First-principles data

When an O atom (bonded to 2 In and 1 Ga; 3.53 Å from the defect) at interstitial H (charge -1; as a hydroxyl; nearest metals In at 2.4 Å, Ga at 2.4 Å, In at 2.6 Å, In at 2.6 Å and In at 3.1 Å) in a-InGaO (In:Ga = 2:1) is calculated with LAK on r²SCAN geometries (remark: such values missed their lab check; a learned potential made the glass; metals trap two of the electrons, and in HSE06 such forms are almost never as stable as charge +1; includes a lasting rearrangement of the glass), the electric quadrupole coupling constant C_Q of the O-17 nucleus is 5.14 MHz.